First-principles data

Ni2CoFe2 (10-11) surface in R-3m, slab thickness = 4.3 Å by PBEsol+DMFT -> largest long-lived d-shell local moment in the paramagnetic state 2.624 Bohr magnetons, highest instantaneous on-site magnetic moment of the d electrons 2.813 Bohr magnetons
WSi4C5 in R3m, neutral Si monovacancy (site 2 of 4), 40 atoms per supercell by DFT (PBEsol) -> density of states within about 0.4 eV of the Fermi energy 0.246 states/eV per atom
NiCa2 (100) surface in Cmcm, slab thickness = 8.3 Å by hybrid DFT (HSE06) -> theoretical energy band gap 0.00 eV
Ti2ZrSe6, neutral Ti monovacancy in a sheet, 27 atoms per supercell by DFT (r2SCAN) (remark: doubtful) -> ionization potential 6.03 eV
Ga2In3MgO8 in Imm2 by DFT (r2SCAN) -> average distance d_avg from In to the 4 nearest atoms 2.166 Å
LaYRu2Zn in Cm, Ti substituting for Y, 1 in 6 by MACE-MPA-0 (machine-learned potential) -> energy of substitution 0.80 eV
Zn3Mg3S5Se in Cm, neutral Zn on the Mg site (next to 4 S), 36-atom supercell, elemental reference states by DFT (r2SCAN) -> formation enthalpy 1.38 eV
Pt3B2 (10-10) surface in R-3c, slab thickness = 3.4 Å by r2SCAN+SOC -> workfunction 5.18 eV
Ti5IrGa2 in I4/mmm, (100) surface, 9.0 Å film by MS1 (remark: doubtful: it includes the strain energy of another functional's geometry) -> surface energy per unit area 1.95 J m⁻²
Zn2V3N in P4132, neutral interstitial O, 24 atoms per supercell by LAK -> theoretical highest occupied to lowest unoccupied eigenvalue gap 0.000 eV
ordered GaSe0.75S0.25 in C2/m, S-site P, substitution level 1/4 by r2SCAN+D3(BJ) (remark: doubtful: the moment doesn't fit the electron count, so bands are partly filled on this k-mesh) -> M_tot per cell 0.562 Bohr magnetons, largest atomic spin magnetic moment 0.136 Bohr magnetons
InAuPd (11-20) surface in R-3m, slab thickness = 4.4 Å by r2SCAN+SOC -> workfunction 4.48 eV
MgZr5Zn4 in P4/mmm, (110) surface, 9.4 Å film by DFT (r2SCAN) -> workfunction 3.97 eV
Sb6SeTe8 in C2/m, sheet, number of layers: 2 by HSE06+D3 -> electron affinity χ 4.26 eV
GaFe14Mn in Cmmm by mBEEF -> density of states within about 0.4 eV of the Fermi energy 0.872 states/eV per atom, DOS spin polarization near EF -50.97 %, largest atomic spin magnetic moment 3.265 Bohr magnetons
Eu2SO6 in C2/c, neutral interstitial H, 36 atoms per supercell by DFT (PBEsol) -> density of states within about 0.4 eV of the Fermi energy 1.367 states/eV per atom, DOS spin polarization near EF 100 %, M_tot per cell 49 Bohr magnetons, largest atomic spin magnetic moment 6.155 Bohr magnetons
MgSc6SnN8 in P-42m, Nb substituting for Sn, 1 in 4 by DFT (r2SCAN) (remark: doubtful) -> M_tot per cell 0.405 Bohr magnetons, largest atomic spin magnetic moment 0.033 Bohr magnetons
AlNiCo2 (11-20) surface in R3m, slab thickness = 6.4 Å by DFT (PBEsol) -> magnetization M 0.80 Bohr magnetons per atom
V2MgCl6 in C2/m by rVV10 (remark: not the ground state; without LO-TO splitting) -> top zone-centre optical mode 312 cm⁻¹
CsCNSe (010) surface in Pnma, slab thickness = 15.9 Å by HSE12 -> theoretical direct band gap 5.044 eV
lutetium scandium oxide (LuScO3) in P63/mmc by DFT (PBEsol) -> hole effective mass (harmonic mean over directions) 0.888 m0, Hill-averaged shear modulus GH 72.87 GPa, VRH Young's modulus 191.1 GPa, C11 274.5 GPa, C12 146.4 GPa
cobalt metal (Co) in P6/mmm, (0001)-oriented surface, slab thickness = 10.4 Å by WC (remark: doubtful: it includes the strain energy of another functional's geometry) -> surface energy per unit area 2.60 J m⁻²; vs measured: Co (Fm-3m): mean surface energy 2.282 J/m² (high temperature, near melting point)
Ti2Zr2C3N (11-20) surface in R-3m, slab thickness = 4.7 Å by DFT (r2SCAN) -> workfunction 3.57 eV
Ta2Te2Se in C2/m, sheet, 1 layer by r2SCAN+D3(BJ) -> density of states within about 0.2 eV of the Fermi energy 0.419 states/eV per atom
ordered Hf0.25Zr0.5Ti0.25S2 in P2, sheet, 1-layer slab by HSE06+D3 -> energy of cleavage 0.25 J m⁻²
GaZn2LaGe in P4/nmm, neutral Ge monovacancy, 40-atom supercell, elemental reference states by SevenNet-0 (machine-learned potential) -> formation enthalpy 1.24 eV
disodium hexatitanate (Na2Ti6O13) in C2/m, neutral O monovacancy (site 1 of 7), 42 atoms per supercell by r2SCAN+D3(BJ)-ATM -> M_tot per cell 2 Bohr magnetons, largest atomic spin magnetic moment 0.469 Bohr magnetons
Sr3LaRuZnO8 in Amm2 by hybrid DFT (HSE06) -> largest atomic spin magnetic moment 2.109 Bohr magnetons
SnTi2Hf2S10, S-site Cl (next to 1 Sn and 2 Ti) in a sheet, substitution level 1/30 by hybrid DFT (HSE06) -> workfunction 5.42 eV
In2AuBa8 (001) surface in C2/m, slab thickness = 22.7 Å by PET-OMAD-S (machine-learned potential) -> surface energy per unit area 0.35 J m⁻²
SnAuAs in P3m1, Sn-site Al, substitution level 1/9 by DFT (PBEsol) (remark: doubtful) -> energy of substitution -0.01 eV
ordered CaCuAs0.5Sb0.5 in P-6m2, neutral Cu monovacancy (next to 3 As), 24-atom supercell, elemental reference states by DFT (PBEsol) -> formation enthalpy 0.05 eV